1. bare Ru(0001) surface versus a methylated amorphous SiO₂ surface used to model SiOCH, with 2.8 Si-CH₃ and 1.4 OH per nm², initial uptake of bis(2,4-dimethylpentadienyl)ruthenium after the inhibitor acetic acid (100 Pa; a layer with a one-molecule gap in each cell wherever it stays, which leaves SiOCH with none), precursor at 10 Pa: transition-state theory on r²SCAN+rVV10 (no better than guessing on published processes) (remark: this method missed its lab check on sticking probabilities; first steps on ideal surfaces, not a film's selectivity; one patch of a glass that a learned potential made; the slab may have a lower form; this approach missed its lab check on selectivity; uptake on Ru(0001) is rough; uptake on SiOCH may be too low) log10 of the uptake rate on Ru(0001) over that on SiOCH (150 °C) -10.8, log10 of the uptake rate on Ru(0001) over that on SiOCH (250 °C) -9.2, log10 of the uptake rate on Ru(0001) over that on SiOCH (350 °C) -8.1